Computed values

compound; space group; measured; method; ε_s
3C-silicon carbide; F-43m, cubic; static permittivity = 9.72 (cubic, 298 K, infrared); r²SCAN0; 9.3
Ca3O9Si2Zr; P2_1/c, monoclinic; static permittivity = 10.6 (cuspidine, ceramic, microwave frequency); HSE06+D3; 11.0
chalcostibite copper antimony disulfide; -; static permittivity = 100 (295 K, at 10 GHz, along chain axis); revPBE+D3; 29.7
rutile zinc fluoride; P4_2/mnm, tetragonal; -; LDA; 7.8
Li2SO4·H2O; P21; static permittivity = 10.3 (298 K, component eps22); r²SCAN; 5.2
Ba3NiTa2O9; P-3m1; static permittivity = 23 (perovskite, ceramic, microwave frequency); GGA-PBE; 31.9
lithium gallate (LiGaO2); Pna2_1, orthorhombic; static permittivity = 8.5 (for longitudinal-wave transducer element); RPBE; 7.6
KTiO(AsO4); Pna21; static permittivity = 18; HSE06; 15.9